DFT results

We ran OFR2 on LaIn2 [Fd-3m] and found that its enthalpy of formation is -0.59 eV atom⁻¹.
When RhPdO2 [R-3m] is calculated with HISS+SOC, the volume per atom is 11.8 Å³/atom.
When ZrSe2I2 [C2/m] (-1% biaxial strain in the (001) plane) is calculated with r2SCAN+D3(BJ)-ATM, the volume per atom is 32.6 Å³/atom.
When Pb3Ge5 [Amm2] is calculated with r2SCAN, the volume per atom is 29.5 Å³/atom.
We ran MACE-MPA-0 (machine-learned potential) on KLiCdO2 [P3m1] and found that its lowest zone-centre optic mode frequency (negative when imaginary) is 90.36 cm⁻¹.
When CdSnS2 [P4/mmm] (on the lattice of CdPbS2) is calculated with HSE06, the electronic density of states near the Fermi level (within about 0.2 eV) is 0.119 states/eV per atom.
We ran LDA on NbAg [P4/nmm] and found that its volume per atom is 16.6 Å³/atom.
When TaAl2 [P4/mmm] is calculated with TPSS, the volume per atom is 21.1 Å³/atom.